First-principles data

transition-state theory on optB88-vdW//r2SCAN+rVV10 gives RuO4 adsorbed on a full inhibitor layer of isopropanol (bound by iPrOH → C3H7O* + ½ H2; 3.4 per nm²) on clean (111) facet of Cu (slab cell with a surface area of 1.48 nm²) (remark: not checked against measurements; the inhibitors move aside, over an unknown barrier; with estimated vibrations) an Arrhenius desorption activation energy of the intact molecule at 250 °C of 2.77 eV, a 150 °C rate constant for desorption as the intact molecule, as log10(k/s⁻¹) of -16.0, a 250 °C rate constant for desorption as the intact molecule, as log10(k/s⁻¹) of -9.7 and a 350 °C rate constant for desorption as the intact molecule, as log10(k/s⁻¹) of -5.4.
transition-state theory on optB88-vdW//r2SCAN+rVV10 gives bis(ethylcyclopentadienyl)ruthenium adsorbed on a full inhibitor layer of 2,2,6,6-tetramethyl-3,5-heptanedione (enol) (bound by Hthd → C11H19O2* + ½ H2; 1.7 per nm²), less one molecule per cell, on bare TiN(100) surface (slab cell with a surface area of 1.78 nm²) (remark: not checked against measurements; with estimated vibrations) an Arrhenius desorption activation energy of the intact molecule at 250 °C of 1.45 eV, a 150 °C rate constant for desorption as the intact molecule, as log10(k/s⁻¹) of 1.0, a 250 °C rate constant for desorption as the intact molecule, as log10(k/s⁻¹) of 4.3 and a 350 °C rate constant for desorption as the intact molecule, as log10(k/s⁻¹) of 6.5.
rev-vdW-DF2//r2SCAN+rVV10 gives HCl adsorbed on a full inhibitor layer of acetic acid (bound by AcOH + OH* → C2H3O2* + H2O; 0.7 per nm²) on methylated a-SiO2 (SiOCH model) with 2.8 Si-CH3 and 1.4 OH per nm² (slab cell with a surface area of 1.45 nm²) (remark: r2SCAN+rVV10 missed its lab check on layers' densities and losses; one patch of a glass that a learned potential made; the slab may have a lower form) a molecular ΔE_ads (negative for binding) of -0.35 eV.
rev-vdW-DF2//r2SCAN+rVV10 predicts that the reaction [C6H6N]* + Ru(tmm)(CO)3 → [C6H6N]Ru(tmm)(CO)2* + CO (Ru(tmm)(CO)3 = tricarbonyl(trimethylenemethane)ruthenium) at a full inhibitor layer of aniline (bound by aniline → C6H6N* + H*; 1.7 per nm²), less one molecule per cell, on bare amorphous HfO2 (1.19 nm² cell) (remark: not checked against measurements; an unconfirmed saddle; one patch of a glass that a learned potential made; the reference layer relaxed to a lower form) has an ETS relative to the separated reactants of 0.75 eV and an activation barrier from the adsorbed state of 1.60 eV.
r2SCAN+rVV10 predicts that the reaction Al(iBu)3 → C12H26Al* + H* (by C-H scission; Al(iBu)3 = triisobutylaluminium) at a full inhibitor layer of butanethiol (bound by BuSH → C4H9S* + ½ H2; 6.1 per nm²), less one molecule per cell, on clean (110) facet of W (slab cell with a surface area of 1.48 nm²) (remark: an unconfirmed saddle; the reference layer relaxed to a lower form) has an atoms-in-molecules (AIM) charge of the reacting W atom at the transition state of 0.32 e, an atoms-in-molecules (AIM) charge of the reacting C atom at the transition state of -0.24 e and an atoms-in-molecules (AIM) charge of the reacting H atom at the transition state of -0.19 e.
transition-state theory on HSE06-D3(BJ)//r2SCAN+rVV10 gives (tert-butyl)phosphine adsorbed on dimerized (100) face of Si0.5Ge0.5 (2×1 reconstruction, every dimer atom singly H-terminated) (surface cell area 1.22 nm², p = 10 Pa) (remark: not checked against measurements; one random arrangement of the alloy) a log10(equilibrium coverage) of the molecularly adsorbed species at 250 °C, as a fraction of sites and with reactions neglected of -8.1.
transition-state theory on r2SCAN+rVV10 gives MoO2Cl2 adsorbed on a full inhibitor layer of (dimethylamino)trimethylsilane (bound by SiMe3(NMe2) → SiC5H14N* + ½ H2; 1.9 per nm²) on bare Ir(111) (1.59 nm² cell, gas at 10 Pa) (remark: not checked against measurements; with estimated vibrations) a log10(equilibrium coverage) of the molecularly adsorbed species at 400 °C, as a fraction of sites and with reactions neglected of -6.8.
transition-state theory on rev-vdW-DF2//r2SCAN+rVV10 gives the reaction Ru(EtCp)2 → C14H17Ru* + H* (by C-H scission; Ru(EtCp)2 = bis(ethylcyclopentadienyl)ruthenium) at a full inhibitor layer of butylphosphonic acid (bound by BuPO3H2 → PC4H10O3* + ½ H2; 5.4 per nm²) on bare Co(0001) (1.47 nm² cell, gas at 10 Pa) (remark: not checked against measurements; a structure isn't fully relaxed; a surface atom is drawn up, over an unknown barrier; from a constrained structure, not a true saddle; the final products' energy is unknown; the inhibitors move aside, over an unknown barrier; with estimated vibrations) a log10 of the site-normalised net rate (s⁻¹) at 150 °C, parallel reactions not considered of -65.6, a log10 of the site-normalised net rate (s⁻¹) at 250 °C, parallel reactions not considered of -53.3 and a log10 of the site-normalised net rate (s⁻¹) at 350 °C, parallel reactions not considered of -44.9.
ωB97M-V//r2SCAN+rVV10 gives the reaction Mo(CO)6 → Mo(CO)5* + CO at a full inhibitor layer of octylphosphonic acid (bound by OctPO3H2 + NH2* → PC8H18O3* + NH3; 4.3 per nm²) on amorphous Si3N4 with surface densities of 4.3 NH2 and 4.3 NH per nm² (slab cell with a surface area of 1.16 nm²) (remark: not checked against measurements; from a constrained structure, not a true saddle; its edge-sharing tetrahedra may be unusually reactive; one patch of a glass that a learned potential made; other bonds change too; the slab has a lower form) an ETS relative to the separated reactants of 7.74 eV, an activation barrier from the adsorbed state of 8.28 eV and a change in transition-state energy on inhibition, inhibited minus uninhibited, most favourable site on each surface of 7.18 eV.
transition-state theory on r2SCAN+rVV10 gives the reaction Ru(dmpd)* + H2 → RuH* + Hdmpd on hydroxylated monoclinic ZrO2(-111), with 4.5 bridging OH per nm², carrying the product of O-H* + Ru(dmpd)2 → O-Ru(dmpd)* + Hdmpd (1.33 nm² cell, gas at 10 Pa) (remark: not checked against measurements; includes a rearrangement of the surface; the precursor's own reaction is doubtful; with estimated vibrations) a log10(A / s⁻¹) for the reaction from the adsorbed state at 250 °C of 13.8 and a log10 of the rate constant from the adsorbed state in s⁻¹ at 250 °C of 6.1.
transition-state theory on r2SCAN+rVV10 gives the reaction C4H10O3P* + H2O → BuPO3H2 + OH* at a full inhibitor layer of butylphosphonic acid (bound by BuPO3H2 → PC4H10O3* + ½ H2; 4.8 per nm²) on bare Pt(111) (1.67 nm² cell, gas at 10 Pa) (remark: this method missed its lab check on layers' densities and losses; a higher saddle may lie on the way; other bonds change too) a log10 of the site-normalised net rate (s⁻¹) at 150 °C, parallel reactions not considered of -19.1, a log10 of the site-normalised net rate (s⁻¹) at 250 °C, parallel reactions not considered of -13.5, a log10 of the site-normalised net rate (s⁻¹) at 350 °C, parallel reactions not considered of -9.7 and a log10 of the site-normalised net rate (s⁻¹) at 450 °C, parallel reactions not considered of -7.1.
transition-state theory on optB88-vdW//r2SCAN+rVV10 gives MoO2Cl2 adsorbed on a full inhibitor layer of butyltrihydroxysilane (bound by Si(nBu)(OH)3 → SiC4H11O3* + ½ H2; 5.2 per nm²) on clean (110) facet of Mo (slab cell with a surface area of 1.54 nm²) (remark: not checked against measurements; the adsorbed precursor is ionized, so this holds only at about one per cell; the reference layer relaxed to a lower form; with estimated vibrations) an Arrhenius desorption activation energy of the intact molecule at 400 °C of 0.85 eV, a 250 °C rate constant for desorption as the intact molecule, as log10(k/s⁻¹) of 8.2, a 400 °C rate constant for desorption as the intact molecule, as log10(k/s⁻¹) of 10.1 and a 550 °C rate constant for desorption as the intact molecule, as log10(k/s⁻¹) of 11.2.
transition-state theory on rev-vdW-DF2//r2SCAN+rVV10 predicts that bis(hexafluoroacetylacetonato)copper adsorbed on a full inhibitor layer of (dimethylamino)trimethylsilane (bound by SiMe3(NMe2) → SiC5H14N* + ½ H2; 1.9 per nm²), less one molecule per cell, on clean (0001) facet of Ru (slab cell with a surface area of 1.57 nm²) (remark: not checked against measurements; with estimated vibrations) has an Arrhenius desorption activation energy of the intact molecule at 250 °C of 3.15 eV, a 150 °C rate constant for desorption as the intact molecule, as log10(k/s⁻¹) of -16.2, a 250 °C rate constant for desorption as the intact molecule, as log10(k/s⁻¹) of -9.0 and a 350 °C rate constant for desorption as the intact molecule, as log10(k/s⁻¹) of -4.1.
ωB97M-V//r2SCAN+rVV10 predicts that the reaction O-H* + Hf(OtBu)4 → O-Hf(OtBu)3* + tBuOH (Hf(OtBu)4 = tetrakis(tert-butoxo)hafnium) on amorphous Si2N2O surface terminated with 1.7 NH2, 3.4 OH and 3.4 NH groups per nm² (slab cell with a surface area of 1.18 nm²) (remark: not checked against measurements; its edge-sharing tetrahedra may be unusually reactive; one patch of a glass that a learned potential made; the slab has a lower form) has a ΔEr for forming the adsorbed products from the non-interacting reactants of -1.47 eV, a ΔE, separated reactants → separated products of -1.08 eV, a reaction energy from the separated reactants to the separated products, with the surface annealed of -1.25 eV and a gaseous product desorption energy of 0.39 eV.
transition-state theory on rev-vdW-DF2//r2SCAN+rVV10 predicts that the reaction MoOCl3* + H2 → MoHOCl2* + HCl on amorphous MoO3 with 4.1 OH per nm² (a model of molybdenum's native oxide), carrying the product of MoOCl4 → MoOCl3* + Cl* (surface cell area 1.46 nm², p = 10 Pa) (remark: not checked against measurements; a higher saddle may lie on the way; a lower path may exist; one patch of a glass that a learned potential made; the precursor's own reaction is doubtful) has an Arrhenius activation energy for reaction from the adsorbed state (250 °C) of 1.34 eV, a log10 of the rate constant from the adsorbed state in s⁻¹ at 250 °C of -4.2, a log10(k_rev/s⁻¹) at 250 °C of 9.7 and a log10 of the reaction probability at 250 °C of -16.1.
r2SCAN+rVV10 gives the reaction MoO2Br* + H2 → MoHO2* + HBr on disordered RuO2 layer on Ru(0001), with 3.8 OH per nm² (a model of ruthenium's native oxide), carrying the product of O-H* + MoO2Br2 → O-MoO2Br* + HBr (slab cell with a surface area of 1.57 nm²) (remark: one patch of a glass that a learned potential made) a length of the Mo-H bond created by the reaction, measured in the product of 1.71 angstrom.
transition-state theory on optB88-vdW//r2SCAN+rVV10 gives the reaction Ru(EtCp)* + H2 → RuH(EtCp)* + H* (with that H on an atom that held the fragment) on amorphous WO3 with 4.1 OH per nm² (a model of tungsten's native oxide), carrying the product of O-H* + Ru(EtCp)(dmpd) → O-Ru(EtCp)* + Hdmpd (surface cell area 1.46 nm², p = 10 Pa) (remark: not checked against measurements; one patch of a glass that a learned potential made; the adsorbed and transition states count from slightly different forms of the surface; the precursor's own reaction is doubtful; the product can fall back, so it assumes a further step that takes 1 s; the reference surface relaxed to a lower form) a log10 of the site-normalised net rate (s⁻¹) at 150 °C, parallel reactions not considered of -16.3, a log10 of the site-normalised net rate (s⁻¹) at 250 °C, parallel reactions not considered of -15.2, a log10 of the site-normalised net rate (s⁻¹) at 350 °C, parallel reactions not considered of -14.5 and a log10 of the site-normalised net rate (s⁻¹) at 450 °C, parallel reactions not considered of -13.9.
rev-vdW-DF2//r2SCAN+rVV10 gives MoOF4 adsorbed on a full inhibitor layer of bis(dimethylamino)dimethylsilane (bound by SiMe2(NMe2)2 + H* → SiC4H12N* + C2H7N; 1.8 per nm²), less one molecule per cell, on non-crystalline Al2O3 with 7.2 surface OH groups per square nanometer (slab cell with a surface area of 1.11 nm²) (remark: not checked against measurements; includes a rearrangement of the surface; one patch of a glass that a learned potential made; the slab has a lower form) a molecular ΔE_ads (negative for binding) of -1.33 eV.